Relaxed structures from a DFT study of Cl at the coincidence interface of Ru(0001) with Ta-terminated WC-type TaN(0001)

They can include metastable forms and reference structures, such as a clean host or a free molecule. Learned potentials proposed many of the starting structures, and made any amorphous part.

A slab (ClN39Ru95Ta52), relaxed in r2SCAN with the first 42 atoms held:
187
Lattice="10.8172 0 0 -5.4086 9.368 0 0 0 34.49" pbc="T T F"
N 2.883 0.714 13.628
N 8.751 2.142 13.628
N 0.848 2.871 13.631
N 4.58 6.51 13.628
N -3.352 7.194 13.631
N 2.492 8.67 13.631
N 5.404 9.367 13.605
N 5.805 1.44 13.663
N 3.747 3.616 13.663
N 6.661 4.31 13.663
N -1.231 5.018 13.668
N 1.672 5.795 13.668
N -0.453 7.921 13.668
Ta 4.495 0.215 15.116
Ta 7.492 1 15.118
Ta -0.374 1.65 15.082
Ta 2.523 2.375 15.118
Ta 5.404 3.122 15.115
Ta 8.376 3.787 15.116
Ta 0.52 4.523 15.118
Ta 3.342 5.363 15.116
Ta 6.198 5.991 15.118
Ta -1.757 6.651 15.118
Ta 1.225 7.56 15.118
Ta 4.16 8.221 15.082
Ta -3.798 8.863 15.082
Ru 4.09 2.314 17.349
Ru 6.762 2.387 17.349
Ru 5.362 4.665 17.349
Ru 2.726 0.024 17.378
Ru 1.235 2.34 17.374
Ru 9.427 2.351 17.378
Ru 2.607 4.584 17.386
Ru -2.748 4.813 17.386
Ru 4.06 6.991 17.378
Ru -4.005 7.124 17.374
Ru 0.128 9.337 17.386
Ru 2.757 9.27 17.374
Ru 5.404 9.367 17.368
Ru -0.106 4.707 17.526
Ru 1.378 6.925 17.526
Ru -1.285 7.102 17.526
Cl -0.837 3.365 4.594
Ta 4.573 0.239 6.515
Ta 7.453 0.928 6.514
Ta -0.421 1.681 6.476
Ta 2.536 2.391 6.514
Ta 5.422 3.122 6.514
Ta 8.317 3.843 6.481
Ta 0.412 4.564 6.481
Ta 3.319 5.276 6.505
Ta 6.246 6.002 6.503
Ta -1.68 6.766 6.516
Ta 1.235 7.431 6.513
Ta 4.152 8.173 6.5
Ta -3.756 8.902 6.507
N 2.91 0.723 7.976
N 5.821 1.439 7.98
N 8.732 2.161 7.957
N 0.829 2.885 7.957
N 3.747 3.603 7.975
N 6.653 4.323 7.965
N -1.253 5.043 7.961
N 1.662 5.764 7.966
N 4.573 6.484 7.963
N -3.334 7.208 7.972
N -0.423 7.926 7.98
N 2.488 8.642 7.972
N 5.403 9.366 7.957
Ta -0.419 1.681 9.346
Ta 4.571 0.239 9.373
Ta 7.485 0.96 9.365
Ta 2.492 2.405 9.365
Ta 5.406 3.122 9.371
Ta 8.318 3.841 9.356
Ta 0.413 4.564 9.357
Ta 3.327 5.285 9.365
Ta 6.237 6.004 9.362
Ta -1.669 6.721 9.369
Ta 1.242 7.445 9.37
Ta 4.154 8.165 9.356
Ta -3.749 8.887 9.36
N 10.812 0.002 10.785
N 2.907 0.721 10.801
N 5.816 1.441 10.81
N 8.733 2.162 10.793
N 0.83 2.887 10.793
N 3.743 3.607 10.808
N 6.658 4.32 10.806
N -1.249 5.04 10.803
N 1.659 5.765 10.806
N 4.574 6.484 10.797
N -3.332 7.2 10.8
N -0.423 7.924 10.811
N 2.487 8.646 10.8
Ta 4.564 0.237 12.243
Ta 7.48 0.96 12.237
Ta -0.416 1.682 12.218
Ta 2.494 2.407 12.236
Ta 5.405 3.122 12.246
Ta 8.324 3.837 12.238
Ta 0.419 4.566 12.242
Ta 3.326 5.293 12.241
Ta 6.24 5.999 12.236
Ta -1.669 6.716 12.246
Ta 1.237 7.45 12.246
Ta 4.154 8.17 12.221
Ta -3.751 8.884 12.222
Ru 1.349 0.783 19.499
Ru 4.092 0.775 19.526
Ru 6.782 0.799 19.537
Ru 9.456 0.783 19.499
Ru -0.03 3.12 19.549
Ru 2.703 3.091 19.534
Ru 5.403 3.126 19.515
Ru 8.089 3.162 19.523
Ru 4.025 5.429 19.523
Ru 6.724 5.476 19.533
Ru -2.7 7.829 19.547
Ru 2.712 7.788 19.548
Ru 5.402 7.804 19.515
Ru 1.34 5.42 19.597
Ru -1.394 5.493 19.598
Ru 0.035 7.823 19.595
Ru 10.811 0 21.618
Ru 1.343 2.333 21.638
Ru 4.055 2.337 21.639
Ru 6.755 2.348 21.639
Ru 9.446 2.339 21.639
Ru 4.058 7.017 21.638
Ru 6.749 7.034 21.637
Ru 2.702 0.01 21.654
Ru 5.416 0.016 21.651
Ru 8.118 0.001 21.654
Ru -0.019 4.677 21.675
Ru 2.706 4.663 21.651
Ru 5.397 4.683 21.655
Ru 8.085 4.686 21.652
Ru -1.357 7.042 21.676
Ru 1.358 7.019 21.675
Ru 1.335 0.777 23.796
Ru 4.05 0.78 23.806
Ru 6.759 0.782 23.808
Ru 9.469 0.779 23.797
Ru -0.009 3.114 23.8
Ru 2.698 3.118 23.799
Ru 5.401 3.125 23.796
Ru 8.104 3.125 23.796
Ru -1.368 5.468 23.804
Ru 1.35 5.463 23.803
Ru 4.044 5.473 23.802
Ru 6.751 5.477 23.805
Ru -2.721 7.807 23.801
Ru -0.005 7.813 23.798
Ru 2.707 7.803 23.801
Ru 5.4 7.81 23.805
Ru 5.401 0.007 25.939
Ru 1.346 2.35 25.936
Ru 4.056 2.341 25.938
Ru 6.747 2.34 25.939
Ru 9.453 2.351 25.938
Ru -0.009 4.683 25.917
Ru 2.691 4.676 25.938
Ru 5.401 4.689 25.941
Ru 8.109 4.676 25.939
Ru -1.351 7.027 25.941
Ru 1.337 7.024 25.942
Ru 4.089 7.046 25.948
Ru 6.714 7.051 25.949
Ru 5.402 9.325 25.949
Ru -2.718 9.367 25.942
Ru 2.704 9.364 25.942
Ru 1.34 0.824 27.961
Ru 4.062 0.792 27.994
Ru 6.742 0.785 27.995
Ru 9.465 0.82 27.96
Ru -0.007 3.139 27.974
Ru 2.698 3.124 27.975
Ru 5.401 3.112 27.995
Ru 8.102 3.122 27.975
Ru 4.014 5.447 27.961
Ru 6.791 5.45 27.962
Ru -1.349 5.46 27.974
Ru 1.333 5.454 27.975
Ru -2.679 7.785 27.96
Ru -0.005 7.809 27.973
Ru 2.668 7.781 27.96

A slab (ClN39Ru96Ta52), relaxed in r2SCAN with the first 42 atoms held:
188
Lattice="10.8172 0 0 -5.4086 9.368 0 0 0 34.49" pbc="T T F"
N 2.883 0.714 13.628
N 8.751 2.142 13.628
N 0.848 2.871 13.631
N 4.58 6.51 13.628
N -3.352 7.194 13.631
N 2.492 8.67 13.631
N 5.404 9.367 13.605
N 5.805 1.44 13.663
N 3.747 3.616 13.663
N 6.661 4.31 13.663
N -1.231 5.018 13.668
N 1.672 5.795 13.668
N -0.453 7.921 13.668
Ta 4.495 0.215 15.116
Ta 7.492 1 15.118
Ta -0.374 1.65 15.082
Ta 2.523 2.375 15.118
Ta 5.404 3.122 15.115
Ta 8.376 3.787 15.116
Ta 0.52 4.523 15.118
Ta 3.342 5.363 15.116
Ta 6.198 5.991 15.118
Ta -1.757 6.651 15.118
Ta 1.225 7.56 15.118
Ta 4.16 8.221 15.082
Ta -3.798 8.863 15.082
Ru 4.09 2.314 17.349
Ru 6.762 2.387 17.349
Ru 5.362 4.665 17.349
Ru 2.726 0.024 17.378
Ru 1.235 2.34 17.374
Ru 9.427 2.351 17.378
Ru 2.607 4.584 17.386
Ru -2.748 4.813 17.386
Ru 4.06 6.991 17.378
Ru -4.005 7.124 17.374
Ru 0.128 9.337 17.386
Ru 2.757 9.27 17.374
Ru 5.404 9.367 17.368
Ru -0.106 4.707 17.526
Ru 1.378 6.925 17.526
Ru -1.285 7.102 17.526
Ta 4.573 0.239 6.505
Ta 7.483 0.96 6.504
Ta -0.42 1.682 6.5
Ta 2.493 2.402 6.504
Ta 5.405 3.122 6.507
Ta 8.317 3.843 6.505
Ta 0.412 4.564 6.506
Ta 3.324 5.283 6.505
Ta 6.237 6.003 6.504
Ta -1.667 6.724 6.506
Ta 1.243 7.445 6.506
Ta 4.156 8.165 6.5
Ta -3.748 8.886 6.5
N 10.813 -0.001 7.963
N 2.909 0.721 7.968
N 5.819 1.441 7.972
N 8.732 2.162 7.968
N 0.829 2.884 7.968
N 3.741 3.603 7.972
N 6.653 4.322 7.972
N -1.252 5.043 7.972
N 1.66 5.765 7.972
N 4.573 6.484 7.968
N -3.332 7.203 7.968
N -0.421 7.926 7.972
N 2.49 8.647 7.968
Ta 4.571 0.239 9.365
Ta 7.483 0.96 9.362
Ta -0.419 1.681 9.356
Ta 2.493 2.403 9.362
Ta 5.404 3.122 9.367
Ta 8.318 3.841 9.365
Ta 0.413 4.564 9.366
Ta 3.325 5.285 9.365
Ta 6.238 6.003 9.362
Ta -1.668 6.723 9.366
Ta 1.242 7.446 9.366
Ta 4.155 8.167 9.356
Ta -3.748 8.886 9.356
N 10.813 -0.001 10.786
N 2.908 0.721 10.797
N 5.816 1.44 10.806
N 8.732 2.16 10.797
N 0.832 2.886 10.798
N 3.742 3.606 10.806
N 6.655 4.32 10.806
N -1.249 5.042 10.807
N 1.66 5.768 10.807
N 4.574 6.484 10.797
N -3.33 7.2 10.798
N -0.424 7.924 10.807
N 2.486 8.648 10.798
Ta 4.564 0.237 12.241
Ta 7.479 0.96 12.236
Ta -0.416 1.681 12.221
Ta 2.495 2.406 12.236
Ta 5.404 3.122 12.245
Ta 8.323 3.837 12.241
Ta 0.419 4.567 12.245
Ta 3.326 5.293 12.241
Ta 6.24 6 12.236
Ta -1.669 6.717 12.245
Ta 1.237 7.451 12.245
Ta 4.154 8.169 12.221
Ta -3.75 8.883 12.221
Ru 1.35 0.782 19.502
Ru 4.095 0.776 19.525
Ru 6.781 0.801 19.535
Ru 9.457 0.782 19.502
Ru -0.031 3.122 19.549
Ru 2.705 3.091 19.533
Ru 5.404 3.123 19.514
Ru 8.09 3.161 19.528
Ru 4.026 5.43 19.526
Ru 6.726 5.474 19.536
Ru -2.699 7.827 19.548
Ru 2.713 7.787 19.548
Ru 5.403 7.802 19.5
Ru 1.34 5.419 19.598
Ru -1.393 5.491 19.598
Ru 0.037 7.823 19.596
Ru 2.703 0.01 21.634
Ru 8.118 0.001 21.64
Ru 10.814 0 21.621
Ru 1.342 2.331 21.64
Ru 4.058 2.335 21.642
Ru 6.757 2.346 21.641
Ru 9.45 2.338 21.641
Ru 5.398 4.68 21.641
Ru 4.06 7.017 21.64
Ru 6.753 7.033 21.641
Ru 5.417 0.016 21.652
Ru -0.017 4.676 21.678
Ru 2.708 4.663 21.652
Ru 8.088 4.687 21.654
Ru -1.358 7.039 21.678
Ru 1.36 7.017 21.676
Ru 1.344 0.778 23.803
Ru 4.054 0.779 23.809
Ru 6.756 0.781 23.81
Ru 9.466 0.78 23.801
Ru -0.004 3.115 23.805
Ru 2.698 3.118 23.8
Ru 5.401 3.121 23.799
Ru 8.108 3.125 23.804
Ru -1.363 5.468 23.809
Ru 1.35 5.461 23.803
Ru 4.049 5.464 23.8
Ru 6.752 5.471 23.81
Ru -2.713 7.81 23.807
Ru -0.002 7.811 23.8
Ru 2.704 7.808 23.798
Ru 5.402 7.809 23.791
Ru 2.699 0.002 25.921
Ru 5.406 0.004 25.948
Ru 8.109 0 25.942
Ru 10.809 0.003 25.948
Ru 1.34 2.341 25.947
Ru 4.057 2.344 25.947
Ru 6.754 2.343 25.939
Ru 9.457 2.341 25.939
Ru -0.007 4.681 25.946
Ru 2.701 4.683 25.941
Ru 5.405 4.681 25.942
Ru 8.106 4.681 25.939
Ru 1.349 7.026 25.944
Ru 4.052 7.026 25.941
Ru 6.757 7.024 25.947
Ru -1.361 7.023 25.951
Ru 1.339 0.785 28.006
Ru 4.064 0.789 28.008
Ru 6.768 0.783 27.986
Ru 9.447 0.784 27.985
Ru -0.016 3.132 27.984
Ru 5.412 3.133 27.988
Ru 8.104 3.122 27.991
Ru 2.698 3.166 27.979
Ru -1.355 5.452 27.984
Ru 1.345 5.46 27.982
Ru 4.057 5.46 27.985
Ru 6.755 5.452 27.986
Ru -2.709 7.799 28.005
Ru 0.034 7.788 27.976
Ru 2.7 7.809 27.983
Ru 5.369 7.785 27.977
Cl 2.706 0.002 29.922
